CuBaP in #194
functional: WC
volume: 22.6 Å³ per atom

Al2FeY in #63
functional: PBEsol
density of states within about 0.2 eV of the Fermi level: 0.981 states/eV per atom
spin polarisation near the Fermi level: -22.12 %
shear modulus (Hill average): 40.31 GPa
Young's modulus (Hill average): 104.9 GPa
largest spin moment on one atom: 0.847 μB
Poisson's ratio (Hill average): 0.301

Al2AgCuCo4 in #65
functional: LDA
remark: doubtful: it includes the strain energy of another functional's geometry
energy of mixing from Co2CuAl and Co2AgAl in the I4/mmm structure: 8.739 meV/atom

SnZrHfS6 in #146, under an applied pressure of 2 GPa
functional: DSH
theoretical band gap: 1.28 eV